Computed values

rev-vdW-DF2 predicts that SiH2I2 on the Si-terminated (112) surface of tetragonal MoSi2 bearing 4.0 PF3 species per nm² (A = 1.24 nm²) (remark: the surface itself rearranges; the layer rearranges into a lower form than its reference; an adsorbed state may be short-lived; the layer has a lower arrangement that the search missed; the search may have missed a lower arrangement of the layer) has a shortest adsorbate-to-substrate I–Si bond distance of 3.13 angstrom, a longest I-Si bond length in the adsorbate of 2.50 angstrom and a longest Si-H bond length in the adsorbate of 1.49 angstrom.